First-principles data

Compound, Symmetry, Functional, Result
RhPdGe2, "P21/m, No. 11", r²SCAN, Rh 4d orbital occupancy per atom 8.4; band center ε_4d − EF of occupied Rh states -2.96 eV; Pd 4d orbital occupancy per atom 9.2; band center ε_4d − EF of occupied Pd states -3.80 eV; Ge 4s orbital occupancy per atom 1.4; band center ε_4s − EF of occupied Ge states -9.02 eV
Na3LiU2Se6, "C2/m, No. 12", r²SCAN+rVV10, principal component of the electric field gradient at the lithium site 0.02 ×10²¹ V/m²
Hf2Pd2GaSb, "I-42d, No. 122", r²SCAN, magnitude of e²qQ/h at the Ga site 5.03 MHz; highest NQR transition frequency for Ga 2.52 MHz; principal component of the electric field gradient at the antimony site 2.13 ×10²¹ V/m²; (Vxx − Vyy)/Vzz at the Sb site 0.00; magnitude of e²qQ/h at the Sb site 27.9 MHz; highest NQR transition frequency for Sb 8.37 MHz
CuGaCl4, P-42c, r²SCAN, modulus of rigidity (G) 7.4 GPa; Young's modulus 19.0 GPa; Poisson's ratio 0.28; ρ_calc 3.05 g/cm3; bulk modulus B 12.8 GPa; universal anisotropy index (5G_V/GR + KV/KR − 6) 1.5
V4CrRh, Cmmm, r²SCAN, calculated VBM–CBM gap 0.0 eV
Tl2NiTiO6, C2/m, HSE06, highest Ni on-site moment magnitude within atom-centered spheres 1.71 Bohr magnetons
Au6ZnIn, "Fmmm, No. 69", r²SCAN, R at λ = 450 nm 51 %; R at λ = 550 nm 78 %; R at λ = 633 nm 83 %; R at λ = 650 nm 84 %
Ba3Ga4O9, P-1, r²SCAN, compression modulus 77 GPa
LiSc2TaN4, Fmm2, r²SCAN, r²SCAN bandgap excluding SOC 0.79 eV
FrUZrTe5, "Pmma, No. 51", r²SCAN+rVV10, E_form -1.1 eV atom⁻¹
Hg6TiP4Cl7, "Pa-3, No. 205", r²SCAN, average Bader volume per Hg atom 24.1 Å3; average Bader volume per Ti atom 9.4 Å3; average Bader volume per P atom 19.5 Å3; average Bader volume per Cl atom 26.5 Å3
Rb3Hg2F7, I4/mmm, r²SCAN, Hg–F nearest-neighbor distance 2.24 angstrom; Rb–F nearest-neighbor distance 2.70 angstrom
Cs3Ag2Br2Cl3, "I4/mmm, No. 139", r²SCAN+rVV10, ΔE(VB1–VB2) 0.00 eV
CaLaCuS3, "Pnma, No. 62", r²SCAN, ⟨q_Bader⟩(Ca) 1.54 e; ⟨q_Bader⟩(La) 1.88 e; ⟨q_Bader⟩(Cu) 0.45 e; ⟨q_Bader⟩(S) -1.29 e
CeMgSn2, "I-42m, No. 121", r²SCAN, principal component of the electric field gradient at the magnesium site 0.86 ×10²¹ V/m²; (Vxx − Vyy)/Vzz at the Mg site 0.13; magnitude of e²qQ/h at the Mg site 4.15 MHz; highest NQR transition frequency for Mg 1.24 MHz
Cs3HgMn2Cl9, "R-3m, No. 166", r²SCAN+U+rVV10, magnetic moment per atom 0.0 μB/atom
Sr3Pu2HfAs6, "C2/m, No. 12", r²SCAN+rVV10, electron effective mass along a direction 3° from [100] 11 mₑ; electron effective mass along b 12 mₑ; me* (3° from c*) 22 mₑ
CsTlZnBr4, "P21/m, No. 11", r²SCAN shifted to the HSE06 gap + spin-orbit coupling, absorption threshold for vertical transitions at α = 1 μm⁻¹ 4.22 eV; calculated E_onset − Eg 0.16 eV; absorption threshold for vertical transitions at α = 10 μm⁻¹ 4.55 eV; direct-transition absorption coefficient α(589 nm) 0.00 per μm; maximum theoretical PV efficiency for a 0.5-micrometer-thick absorber (direct absorption only) 0.0 %
Ba2Ca6Ir, "Fm-3m, No. 225", r²SCAN, colour parameter L* 76; CIELAB a* 1; b* -3; colour coordinate C* (CIELAB) 3
C6H18MnN4Se3Sn, "P-1, No. 2", r²SCAN+rVV10, VB1–VB2 splitting in the spin channel of the VBM 0.17 eV
PdAg4Sn, "C2/m, No. 12", r²SCAN, C44 34.9 GPa; C55 25.5 GPa; C66 34.8 GPa; C15 15.9 GPa; C25 0.6 GPa; C35 -33.1 GPa
Mg3BiSb, P-1, r²SCAN+rVV10 shifted to the HSE06 gap, "real part of the refractive index for E ∥ a at 589 nm 3.64; n at 589 nm along the indicatrix axis 36° from the crystallographic c axis 3.72; n (λ = 589 nm, E at 31° to b) 3.88"
Tl3Y2CrSe6, C2/m, r²SCAN+rVV10, E_above_hull 42 meV atom⁻¹; cohesive energy (E_coh) 4.25 eV atom⁻¹; ρ_calc 6.82 g/cm3; ΔEf with SOC -1.234 eV atom⁻¹
MgSnGe2O6, "C2/c, No. 15", r²SCAN, Ge 4p orbital occupancy per atom 1.0; DOS-weighted average of E − E_VBM over occupied Ge 4p states -5.61 eV; O 2p orbital occupancy per atom 5.1; DOS-weighted average of E − E_VBM over occupied O 2p states -3.93 eV
WMnPt2, "P4/mmm, No. 123", r²SCAN, ⟨q_Bader⟩(W) 0.93 e; ⟨q_Bader⟩(Mn) 0.86 e; ⟨q_Bader⟩(Pt) -0.90 e
K2C5O9N8, "P-1, No. 2", HSE06, calculated VBM–CBM gap 3.6 eV
Cs2(NO2)(NO3), Ima2, r²SCAN, electron DOS effective mass 11 mₑ; effective density of states at the conduction band edge at 300 K 9.3e+20 cm^-3; energy of the next conduction band above the lowest one 0.00 eV; hole mass 19 mₑ; mdh* 15 mₑ; valence band effective density of states Nv at 300 K 1.5e+21 cm^-3
Sr3Pb2SnSe6, "C2/m, No. 12", r²SCAN+rVV10, Se 4p orbital occupancy per atom 5.0; DOS-weighted average of E − E_VBM over occupied Se 4p states -2.08 eV
Zn2Fe3CrO8, "R-3m, No. 166", HSE06, calculated VBM–CBM gap 2.9 eV
Y2OSe2, "Pnma, No. 62", r²SCAN, Pugh's ductility index (B/G) 2.18; compressional wave velocity 4.73 km s⁻¹; S-wave velocity VS 2.52 km s⁻¹; mean sound velocity vm 2.82 km s⁻¹; Debye temperature TD 299 K; minimal lattice thermal conductivity (k_min) 0.69 W/mK
CaZrTi2O7, "P-1, No. 2", r²SCAN, compression modulus 174 GPa
Ba2Mg3Pd2, C2/m, r²SCAN, PDOS(EF) of barium 5d orbitals per eV per atom of Ba 0.84; PDOS(EF) of palladium 4d orbitals per eV per atom of Pd 0.11